Task: estimate the harmonic transition-state theory on RPBE//rev-vdW-DF2 result for the reaction Al(C$_{2}$H$_{5}$)$_{3}$* → Al(C$_{2}$H$_{5}$)$_{2}$* + C$_{2}$H$_{5}$* on the Al/Ni termination of NiAl(110) precovered by iPr-amd at 0.6 per nm² (1.64 nm² cell, iPr-amd: N,N'-diisopropylacetamidinate) (remark: may be too fast, as any rise to the separated fragments isn't counted).
Answer: log₁₀ of the reaction probability per gas-surface collision at 300 °C, without blocking by the layer -11.5